molecular N$_{2}$ interstitial defect in a-InGaZnO$_{4}$ cooled at a rate of 270 K ps⁻¹, average over sites adjacent to voids
functional: DD-PBE0 + transition-state theory with r2SCAN prefactors
remark: a learned potential made the glass; not checked against measurements; a lower hop is often missed; one hop doesn't show how mobile it is
log10 of the lowest-barrier hop's rate per second (charge 0, N2 moves to another place, at 100 °C): -13.9
log10 of the lowest-barrier hop's rate per second (charge 0, N2 moves to another place, at 250 °C): -6.4
log10 of the lowest-barrier hop's rate per second (charge 0, N2 moves to another place, at 400 °C): -2.3

Ge at the CSL interface of Cu(111) with two graphene layers, one solute in every 0.66 nm², 12:13 surface cells coincident, 16.1° twist, graphene lattice strained by -1.5% and -1.5%
functional: rev-vdW-DF2
remark: not checked against measurements; an idealized interface, with no sites tried inside the graphene
segregation energy from a substitutional site in bulk Cu (negative if bound) (most stable site): -0.64 eV

In$_{2}$O$_{3}$:Mo (Ia-3, [Mo] = 9.5×10²⁰ cm⁻³, 3.12% of In sites), ordered array of neutral impurities, 6 nearest-neighbor O, pure host's r2SCAN lattice, local symmetry -3, spin-orbit coupling neglected
functional: LAK on r2SCAN geometries
remark: the same calculation in HSE06 missed its lab check; another form is close in energy, and other methods may prefer it; dopant states pin the Fermi level, so the carrier count is an estimate
computed change in the band gap on doping (between the host-like band edges): 0.082 eV

R3m γ-InSe with 3.12% P_Se (P concentration 5.3×10²⁰ cm⁻³), no SOC, bulk layered, periodic neutral dopants at the undoped r2SCAN+rVV10 lattice constants, 3m site beside 3 In, lower half of the layer in z
functional: HSE06 on r2SCAN+rVV10 geometries
remark: not checked against measurements; another form is close in energy, and other methods may prefer it
spectral weight kept by the unfolded band (at the Fermi surface): 69 %
share of the band on P (at the Fermi surface): 15 %
share of the band on the replaced atom before doping (at the Fermi surface): 2.2 %

non-crystalline In–Ga–Zn oxide with [In]:[Ga]:[Zn] = 3:1:2, In atom (neighbours O at 2.10, 2.20, 2.23, 2.24 and 2.25 Å; H at 1.96 Å; nearest metal Zn at 3.08 Å; 1.96 Å from the defect) at an O vacancy with one H 4.4 Å away (charge -1; as H on metal; the missing O was bonded to 3 In; the metals nearest to the vacant site are In at 1.5 Å, In at 2.2 Å, Ga at 2.5 Å, In at 2.7 Å and In at 3.5 Å)
functional: r²SCAN
remark: such values missed their lab check, which had only other elements; a learned potential made the glass; it may ionize in a larger cell; metals trap two of the electrons, and in HSE06 such forms are almost never as stable as charge +1; includes a lasting rearrangement of the glass
quadrupole coupling C_Q of ¹¹⁵In: -154 MHz
field-gradient asymmetry η: 0.41

amorphous In-Ga-Zn oxide (In:Ga:Zn = 2:1:3), O atom (bonded to 1 In, 1 Ga and 2 Zn; 2.88 Å from the defect) at interstitial H (charge -1; as a hydroxyl; nearest metals Zn at 2.3 Å, Zn at 2.4 Å, Zn at 2.5 Å, Zn at 2.6 Å and In at 2.8 Å)
functional: HSE06 on r2SCAN geometries
remark: such values missed their lab check; a learned potential made the glass; metals trap two of the electrons, and in HSE06 such forms are almost never as stable as charge +1; includes a lasting rearrangement of the glass
quadrupole coupling C_Q of ¹⁷O: 3.32 MHz

amorphous SiO$_{2}$ with an OH coverage of 4.1 nm⁻², etch step (*O)2Si(OH)2 + H2O(g) + H2O(g) → (*O)Si(OH)3 + *OH + H2O(g) (H2O breaking the Si-O back bond, with a second H2O as the proton's relay), Si site with initial Si–O bond lengths of 1.60, 1.63, 1.64 and 1.64 Å, cell area 1.45 nm²
functional: RPBE//r2SCAN+rVV10
remark: not checked against measurements; one patch of a glass that a learned potential made; one site of one small amorphous model; the surface is metastable, as it has a lower form
reaction energy (from the separated reactants to the separated products): 0.27 eV
reaction energy (from the separated reactants to the separated products, at the best site found): -0.41 eV
reaction energy (from the separated reactants to the adsorbed products, before desorption): -0.04 eV

Si(100)-(2×1) bearing one H and one OH per dimer, with the OH groups lined up along one side of the row, etch step (*Si)2(*SiH)Si(OH) + HF(g) + HF(g) → (*Si)2SiF(OH) + *SiH2 + HF(g) (HF breaking the Si-Si dimer bond, with a second HF as the proton's relay), surface unit cell of 1.18 nm²
functional: r2SCAN+rVV10
remark: not checked against measurements; the surface is metastable, as it has a lower form
co-adsorption energy of both molecules before reaction (negative if bound): -1.49 eV
reaction energy (from the separated reactants to the separated products): -1.46 eV
reaction energy (from the separated reactants to the separated products, at the best site found): -1.52 eV
reaction energy (from the separated reactants to the adsorbed products, before desorption): -1.99 eV
desorption energy of the gaseous product: 0.53 eV

solid Os(cod)(C7H7F) (C7H7F has SMILES Cc1ccc(F)cc1), molecular crystal, space group P21/c, 4 formula units per primitive cell, hypothetical packing copied from the Ru analogue, an ordered model of a disordered crystal
functional: r2SCAN+rVV10//rev-vdW-DF2
remark: the same calculation in rev-vdW-DF2 missed its lab check on differences between like compounds
static sublimation energy (no vibrations): 122.2 kJ/mol
sublimation enthalpy at 298 K: 116.9 kJ/mol

hydroxylated anatase TiO2(001), with 4.7 terminal OH per nm², band of the bend of OH bonded to Ti (mixed with the Ti-O stretch of OH bonded to Ti; the 4th highest in wavenumber of 4 such; one mode per cell), 1.3 nm² cell
functional: r2SCAN+rVV10
remark: such values missed their lab check in r2SCAN+rVV10; the real surface's full reconstruction is left out; less sure, as it couples to atoms that were held
harmonic wavenumber: 617 cm-1

CdMg$_{3}$Te$_{4}$ (space group P$\bar{4}$3m), Au dopant on a Cd site, ordered alloy
functional: HSE
distance from the Au atom to its nearest neighbour, Te (charge -1): 2.76 Å
displacement of the Au atom from the lattice site (charge -1): 0.02 Å

elementary step RuCl₂(CO)₃* → RuCl(CO)₃* + Cl* on CH₃-covered Ru(0001) with 3.9 preadsorbed CH₃ per nm², surface cell area 1.02 nm²
functional: harmonic transition-state theory on rev-vdW-DF2
remark: this method missed its lab check on clean surfaces' barriers; it may split as it lands; may be too fast, as any rise to the separated fragments isn't counted
log10 of the forward rate constant in s⁻¹ (200 °C): 11.4
log10 of the forward rate constant in s⁻¹ (300 °C): 11.5
log10 of the forward rate constant in s⁻¹ (400 °C): 11.6